DFT results

Calculations on the Zr_{Er} defect in CdErCsTe3 (space group Cmcm, orthorhombic) (growth conditions giving the lowest defect formation energy) with r2SCAN+rVV10 with HSE06 band edges yield a formation energy (EF = Eg/2) of 0.54 eV.